## orthorhombic Cu2Si (Cmcm)
vdW-DF-cx results
DOS within ~0.2 eV of EF: 0.200 states/eV per atom
total-energy difference E − E_P-62m: -13.24 meV atom⁻¹